| Crystal | Symmetry | Case | Theory | Remark | Result |
|---|---|---|---|---|---|
| reaction Mo((CH3)3CN)2(N(CH3)2)2(g) + 2 SiCl4(g) + 2 H2(g) → MoSi2(s) + 2 CH3C(CH2)CH3(g) + 2 CH3NCH2(g) + N2(g) + 8 HCl(g) | - | - | r2SCAN+rVV10//rev-vdW-DF2 | this method missed its lab check, putting depositions too far uphill | E$_{elec}$(products) − E$_{elec}$(reactants) 9.18 eV; reaction free energy at 200 °C with each gas at 1 bar 2.64 eV; reaction free energy at 300 °C with each gas at 1 bar 1.44 eV; reaction free energy at 400 °C with each gas at 1 bar 0.23 eV |
| single Sb adatom at an A step (with a square microfacet) of Zn(0001) | - | - | transition-state theory on r2SCAN+rVV10 | this method missed its lab check on barriers; only a scale, as the barrier is under 3 kT | Γ$_{hop}$ per path on the terrace at 250 °C 1.1e+11 s⁻¹; Γ$_{hop}$ per path on the terrace at 400 °C 2.1e+11 s⁻¹ |
| SiHI2 adsorbed on Ni-terminated δ-Ni2Si(100) (axes b < a < c) precovered with 2.9 CH2CHCH2 per nm² | - | 1.05 nm² cell | rev-vdW-DF2 | this method missed its lab check on clean surfaces; the layer rearranges into a higher form than its reference, and a lower one may exist; an adsorbed state may be short-lived | adsorption energy difference from the bare surface (positive if weaker) 1.05 eV |
| wurtzite Al0.67Sc0.33N with Y on 16.7% of the cation sites | - | (0001) film at -3% biaxial strain, one quasi-random Al24Sc16Y8N48 cell, uniform polarization reversal through the layered hexagonal structure | r2SCAN+rVV10 | - | c-axis spontaneous polarization, half the polarization change on switching 111.1 μC cm⁻²; mean anion travel with respect to the cation sublattice 1.161 Å; average effective charge carried by an anion during switching -2.95 e |
| the second transition state in the aqueous cleavage of the Si-N bond of Si(OH)3-NHSi(NH2)3 (a cluster model of silicon nitride) by HF2⁻ | - | 3 further explicit waters, etchant at 1 mol/L, associative path; at this point: Si-N breaks | B3LYP-D4/C-PCM | the vibrations don't confirm a saddle | Si(central)–N(leaving) bond length 2.554 Å; unsigned wavenumber of the imaginary mode 6 cm-1 |
| lone Ir atom adsorbed on Au(111) with both in-plane lattice constants expanded by 1.5% | - | - | DFT (PBEsol) | not checked against measurements; functionals disagree on its spin | ΔE$_{hop}$, easy direction 0.166 eV; barrier for replacement of a surface-layer atom by the adatom (exchange process) 0.730 eV |
| α-alumina | No. 167 | Rh substituting for Al (Rh$_{\mathrm{Al}}$), charge -2, spin 1, about C3 symmetry, nucleus: Al with 6 O at 1.81 to 2.08 Å, 2.75 Å from the atom with the most spin, mean of 3 alike | DD-PBE0 on HSE06 geometries | - | ²⁷Al C$_Q$ -3.20 MHz; local spin population from Voronoi analysis -0.002 electrons |
| reaction Ni(acac)* → Ni* + acac* on Al-terminated Ni2Al3(10-11) | - | acac: acetylacetonate | optB88-vdW//rev-vdW-DF2 | this method puts whole depositions too far uphill | ΔE$_r$ (each adsorbed species calculated separately) -0.10 eV |
| a-InZnO (In:Zn = 5:1) | - | O atom (bonded to 4 In; 3.53 Å from the defect) at an O vacancy (charge +2; the missing O was bonded to 3 In; nearest metals In at 2.5 Å, In at 2.6 Å, In at 2.6 Å, In at 3.4 Å and In at 3.4 Å) | LAK on r2SCAN geometries | such values missed their lab check; a learned potential made the glass; the sign means little, as η is near 1 | ¹⁷O quadrupole coupling constant (C_Q) 2.51 MHz |
| bare W(110) | - | C atom (in C5H5; bonded to H and 2 C, and to W of the surface; C-C 1.47 to 1.48 Å, C-surface W 2.36 Å; one of 2 alike) of the adsorbed product of the step CoCp2 → Co(C5H5)* + C5H5*, coverage 0.88 per nm² | RPBE ΔSCF on r2SCAN+rVV10 geometries | its lab check passed, but had no case like this; the product may have lower forms | binding energy of the C 1s photoemission line (zero at the Fermi level, calibrated using one measured line) 284.24 eV |
| amorphous In-Ga-Zn oxide (In:Ga:Zn = 2:1:3) | - | O atom (bonded to 3 In and 1 Zn; 3.88 Å from the defect) at an O vacancy (charge +2; the missing O was bonded to 2 In and 2 Zn; nearest metals Zn at 2.1 Å, In at 2.3 Å, In at 2.3 Å, Zn at 2.4 Å and Zn at 3.5 Å) | HSE06 on r2SCAN geometries | such values missed their lab check; a learned potential made the glass | ¹⁷O quadrupole coupling constant (C_Q) -1.82 MHz |
| SiC | F-43m | interstitial N at the Si core of the 90° Shockley partial, Burgers vector 1/6⟨112⟩, line along ⟨110⟩, glide plane (111), core structure: glide set, with the double-period reconstruction, one defect per 12.3 Å of line | r2SCAN meta-GGA | this method missed its lab check in Si; the core shifts or is rebuilt, so it depends on the defects' spacing | defect–dislocation binding energy at E$_F$ = E$_V$ + 0.52 eV, positive for attraction 4.08 eV; defect–dislocation binding energy at E$_F$ = E$_V$ + 1.72 eV, positive for attraction 3.35 eV |